According to SCAN+rVV10, CuBa4NaC2O10 (I-42m) (remark: doubtful) has a computed largest energy gap near the Fermi level of 1.906 eV.

At the mBEEF level, Pb2STe (P-1) shows a computed largest energy gap near the Fermi level of 0.950 eV and a computed highest occupied to lowest unoccupied eigenvalue gap of 0.950 eV.

According to HSE06 hybrid DFT, an isolated sheet of ReMoTaS6 has a computed largest energy gap near the Fermi level of 1.692 eV and a computed highest occupied to lowest unoccupied eigenvalue gap of 1.692 eV.

At the HSE06+D3(BJ) level, Cl replacing Se (ClSe) (site 1 of 4) in YPSe4 (P-1) (sublattice concentration 1/16) shows a computed largest energy gap near the Fermi level of 1.244 eV, a computed highest occupied to lowest unoccupied eigenvalue gap of 1.244 eV, a net spin magnetisation per cell of 1 Bohr magnetons and a maximum atom-resolved spin moment of 0.232 Bohr magnetons.

According to HSE06 hybrid DFT, PtSrO3 (Cmcm) has a computed largest energy gap near the Fermi level of 2.804 eV and a computed highest occupied to lowest unoccupied eigenvalue gap of 2.804 eV.

At the PBEsol+D3 level, Al2GaP3 (P3m1) shows a computed largest energy gap near the Fermi level of 1.416 eV and a computed highest occupied to lowest unoccupied eigenvalue gap of 1.416 eV.

According to DFT (PBEsol), Li2BaSiTe4 (I-42m) has a computed largest energy gap near the Fermi level of 0.542 eV and a computed highest occupied to lowest unoccupied eigenvalue gap of 0.542 eV.

At the r2SCAN0 level, a neutral Si monovacancy (VSi) in Ti2ZrSiO8 (Cmmm) (48 atoms/cell) shows a computed largest energy gap near the Fermi level of 1.908 eV, a computed highest occupied to lowest unoccupied eigenvalue gap of 1.196 eV, a net spin magnetisation per cell of 4 Bohr magnetons and a maximum atom-resolved spin moment of 0.710 Bohr magnetons.

At the HSE06 hybrid DFT level, a neutral F monovacancy (VF) (site 3 of 3) in AgMg2F5 (Cmcm) (48 atoms/cell) shows a computed largest energy gap near the Fermi level of 2.438 eV, a computed highest occupied to lowest unoccupied eigenvalue gap of 0.904 eV, a net spin magnetisation per cell of 1 Bohr magnetons and a maximum atom-resolved spin moment of 0.102 Bohr magnetons.

According to revM06, Br replacing Cl (Br_Cl) in VCsCl6 (F-43m) (sublattice concentration 1/24) has a computed largest energy gap near the Fermi level of 3.577 eV and a computed highest occupied to lowest unoccupied eigenvalue gap of 3.577 eV.

According to HSE06 hybrid DFT, the neutral H interstitial (H_i) in RuK2O2F4 (C2/m) (36 atoms/cell) has a computed largest energy gap near the Fermi level of 2.270 eV, a computed highest occupied to lowest unoccupied eigenvalue gap of 2.270 eV, a net spin magnetisation per cell of 1 Bohr magnetons and a maximum atom-resolved spin moment of 0.478 Bohr magnetons.

At the DFT (PBEsol) level, a neutral Al monovacancy (VAl) in AlGaBeSe4 (I-4) (56 atoms/cell) shows a computed largest energy gap near the Fermi level of 1.474 eV and a computed highest occupied to lowest unoccupied eigenvalue gap of 0.049 eV.

According to DFT-LDA, Cd replacing Al (CdAl) (site 1 of 3) in ordered Ga0.25Al0.75Sb (Cc) (sublattice concentration 1/12) has a computed largest energy gap near the Fermi level of 0.797 eV and a computed highest occupied to lowest unoccupied eigenvalue gap of 0.000 eV.

At the DFT-LDA level, PbMgSSe (P-6m2) (+1.6% biaxial strain in the (0001) plane, indexed on the ordered cell) shows a computed largest energy gap near the Fermi level of 0.566 eV and a computed highest occupied to lowest unoccupied eigenvalue gap of 0.566 eV.

According to PBE0, Rh substituting for Mg in antifluorite Mg2Ge (Fm-3m) (6.25% Rh) has a computed largest energy gap near the Fermi level of 0.311 eV and a computed highest occupied to lowest unoccupied eigenvalue gap of 0.000 eV. When undoped Mg2Ge (antifluorite, Fm-3m) is measured, the band gap is 0.54 eV (298 K).

According to mBJ, Mn replacing Cr (MnCr) in CrCaNaH6 (F-43m) (sublattice concentration 1/4) has a computed largest energy gap near the Fermi level of 2.649 eV and a computed highest occupied to lowest unoccupied eigenvalue gap of 0.000 eV.

According to DFT-LDA, S substituting for Cl in a sheet of CaZnAsCl (1 in 8) has a computed largest energy gap near the Fermi level of 0.749 eV and a computed highest occupied to lowest unoccupied eigenvalue gap of 0.000 eV.

At the r2SCAN+rVV10 level, La substituting for Hf in HfCl2Br2 (P2/c) (1 in 6) shows a computed largest energy gap near the Fermi level of 2.750 eV and a computed highest occupied to lowest unoccupied eigenvalue gap of 0.569 eV.

According to DFT (PBEsol), Pd replacing Ta (PdTa) in tantalum pentoxide (Cmmm) (sublattice concentration 1/8) has a computed largest energy gap near the Fermi level of 0.945 eV and a computed highest occupied to lowest unoccupied eigenvalue gap of 0.000 eV. In the lab, undoped Ta2O5 (phase not stated) shows a band gap of 4.2 eV (300 K).

According to r2SCAN0, Ga replacing Ge (GaGe) (site 2 of 2) in ordered Sn0.25Ge0.75O2 (C2) (sublattice concentration 1/6) has a computed largest energy gap near the Fermi level of 3.873 eV, a computed highest occupied to lowest unoccupied eigenvalue gap of 1.206 eV, a net spin magnetisation per cell of 1 Bohr magnetons and a maximum atom-resolved spin moment of 0.347 Bohr magnetons.

At the HSE06 hybrid DFT level, Ag6GeSO8 (I41/amd) (remark: doubtful) shows a computed largest energy gap near the Fermi level of 0.800 eV.

According to HSE06 hybrid DFT, ordered GaP0.375As0.375Sb0.25 (Amm2) has a computed largest energy gap near the Fermi level of 1.069 eV and a computed highest occupied to lowest unoccupied eigenvalue gap of 1.069 eV.

According to HSE06 hybrid DFT, Cd substituting for Ca in CaTl2O4 (Cmcm) (1 in 6) has a computed largest energy gap near the Fermi level of 0.916 eV and a computed highest occupied to lowest unoccupied eigenvalue gap of 0.916 eV.

At the rSCAN level, a neutral H monovacancy (VH) (site 1 of 2) in FeAcNaH6 (P3m1) (27 atoms/cell) shows a computed largest energy gap near the Fermi level of 0.843 eV and a computed highest occupied to lowest unoccupied eigenvalue gap of 0.843 eV.